First-principles data

Crystal  Space group  System  Functional  ¹⁴N isotropic hyperfine coupling constant [MHz]  ¹⁴N dipolar HFCC A_dip (A∥ = A_iso + 2A_dip) [MHz]  e²Qq/h (¹⁴N) [MHz]  Integrated spin magnetization in the atom's Voronoi volume [electrons]
wurtzite AlN  P63mc  Ir on Al's site, charge +1, spin 1/2, about C1 symmetry, nucleus: N with 3 Al at 1.87 to 1.92 Å and 1 Ir at 1.99 Å, 1.99 Å from the atom with the most spin  PBEsol on HSE06 geometries  8.27  6.07  2.51  0.117
h-BN  P63/mmc  Al on B's site next to B on N's site, at the measured lattice, charge +3, spin 1/2, about Cs symmetry, nucleus: N with 3 B at 1.43 to 1.49 Å, 3.17 Å from the atom with the most spin, mean of 2 alike  PBEsol on HSE06 geometries  1.05  1.47  0.80  0.027